Computed values

Formula & System & Functional & Remark & Ground-state QTAIM charge of Hf [e] & Bader charge of Hf with the core hole (hole charge included) [e] & CLS_max − CLS_min for Hf 4f7/2 over like atoms (initial state) [eV] \\
\hline
HfO$_{2}$($\bar{1}$11) (monoclinic, clean surface) & surface Hf atom (bonded to 6 O, and to O of the adsorbate; 1.4 Å below the adsorbate-free surface's top heavy atom; one of 2 alike) beside reacted CF3COOH (split into C2F3O2 (on Hf) and H (on O)), θ = 0.76 nm⁻² & r²SCAN on r²SCAN+rVV10 geometries & other products may be lower & 2.65 & 2.80 & 0.16 \\